Formula & System & Theory & Remark & Result \\
\hline
amorphous SiO$_{2}$ with 4.1×10¹⁴ OH/cm² & Mo(C6H6)2 adsorbed on a full inhibitor layer of bis(dimethylamino)dimethylsilane (bound by SiMe2(NMe2)2 + H* → SiC4H12N* + C2H7N; 2.1 per nm²), 1.45 nm² supercell & transition-state theory on rev-vdW-DF2//r²SCAN+rVV10 & not checked against measurements; a structure isn't fully relaxed; one patch of a glass that a learned potential made; the slab has a lower form; with estimated vibrations & activation energy for molecular desorption from the Arrhenius equation at 250 °C 0.56 eV; common logarithm of k$_{des}$ in s⁻¹ for the molecularly adsorbed species leaving intact at 150 °C 9.7; common logarithm of k$_{des}$ in s⁻¹ for the molecularly adsorbed species leaving intact at 250 °C 11.0; common logarithm of k$_{des}$ in s⁻¹ for the molecularly adsorbed species leaving intact at 350 °C 11.9 \\
bare Ru(0001) & bis(ethylcyclopentadienyl)ruthenium adsorbed on a full inhibitor layer of CF3COOH (bound by CF3COOH → C2O2F3* + ½ H2; 6.3 per nm²), 1.57 nm² cell & transition-state theory on optB88-vdW//r²SCAN+rVV10 & not checked against measurements; with estimated vibrations & activation energy for molecular desorption from the Arrhenius equation at 250 °C 0.97 eV; common logarithm of k$_{des}$ in s⁻¹ for the molecularly adsorbed species leaving intact at 150 °C 6.7; common logarithm of k$_{des}$ in s⁻¹ for the molecularly adsorbed species leaving intact at 250 °C 8.9; common logarithm of k$_{des}$ in s⁻¹ for the molecularly adsorbed species leaving intact at 350 °C 10.4 \\
amorphous HfO$_{2}$ with 6.7×10¹⁴ OH/cm² & methoxo(methyl)bis(methylcyclopentadienyl)hafnium adsorbed on a full inhibitor layer of butylphosphonic acid (bound by BuPO3H2 + OH* → PC4H10O3* + H2O; 3.3 per nm²), less one molecule per cell,, 1.19 nm² supercell & transition-state theory on HSE06-D3(BJ)//r²SCAN+rVV10 & not checked against measurements; one patch of a glass that a learned potential made; with estimated vibrations & activation energy for molecular desorption from the Arrhenius equation at 250 °C 1.28 eV; common logarithm of k$_{des}$ in s⁻¹ for the molecularly adsorbed species leaving intact at 150 °C 3.5; common logarithm of k$_{des}$ in s⁻¹ for the molecularly adsorbed species leaving intact at 250 °C 6.5; common logarithm of k$_{des}$ in s⁻¹ for the molecularly adsorbed species leaving intact at 350 °C 8.4 \\
β-phase Si$_{3}$N$_{4}$(0001) covered by 6.0 OH and 6.0 NH per nm² & butanethiol adsorbed, 1.50 nm² supercell & transition-state theory on rev-vdW-DF2//r²SCAN+rVV10 & not checked against measurements; the slab has a lower form & activation energy for molecular desorption from the Arrhenius equation at 250 °C 0.43 eV; common logarithm of k$_{des}$ in s⁻¹ for the molecularly adsorbed species leaving intact at 150 °C 11.9; common logarithm of k$_{des}$ in s⁻¹ for the molecularly adsorbed species leaving intact at 250 °C 12.9 \\
clean TiN(100) & MoOF4 adsorbed, 1.16 nm² supercell & transition-state theory on rev-vdW-DF2//r²SCAN+rVV10 & not checked against measurements & activation energy for molecular desorption from the Arrhenius equation at 250 °C 4.08 eV; common logarithm of k$_{des}$ in s⁻¹ for the molecularly adsorbed species leaving intact at 150 °C -30.6; common logarithm of k$_{des}$ in s⁻¹ for the molecularly adsorbed species leaving intact at 250 °C -21.3; common logarithm of k$_{des}$ in s⁻¹ for the molecularly adsorbed species leaving intact at 350 °C -15.0; common logarithm of k$_{des}$ in s⁻¹ for the molecularly adsorbed species leaving intact at 450 °C -10.5 \\
amorphous Al2O3 with 7.2 OH per nm² & bis(ethylcyclopentadienyl)ruthenium adsorbed on a full inhibitor layer of butylphosphonic acid (bound by BuPO3H2 + OH* → PC4H10O3* + H2O; 5.4 per nm²), 1.11 nm² cell & transition-state theory on optB88-vdW//r²SCAN+rVV10 & not checked against measurements; one patch of a glass that a learned potential made; the reference layer relaxed to a lower form; the slab has a lower form; with estimated vibrations & activation energy for molecular desorption from the Arrhenius equation at 250 °C 0.88 eV; common logarithm of k$_{des}$ in s⁻¹ for the molecularly adsorbed species leaving intact at 150 °C 7.8; common logarithm of k$_{des}$ in s⁻¹ for the molecularly adsorbed species leaving intact at 250 °C 9.8; common logarithm of k$_{des}$ in s⁻¹ for the molecularly adsorbed species leaving intact at 350 °C 11.1 \\
bare W(110) & (cyclopentadienyl)tris(dimethylamido)hafnium adsorbed on a full inhibitor layer of butanethiol (bound by BuSH → C4H9* + S* + ½ H2; 2.7 per nm²), 1.48 nm² cell & transition-state theory on r²SCAN+rVV10 & not checked against measurements; with estimated vibrations & activation energy for molecular desorption from the Arrhenius equation at 250 °C 0.80 eV; log10 of the attempt frequency for molecular desorption in s⁻¹ at 250 °C 19.1; common logarithm of k$_{des}$ in s⁻¹ for the molecularly adsorbed species leaving intact at 150 °C 9.5; common logarithm of k$_{des}$ in s⁻¹ for the molecularly adsorbed species leaving intact at 250 °C 11.4; common logarithm of k$_{des}$ in s⁻¹ for the molecularly adsorbed species leaving intact at 350 °C 12.6 \\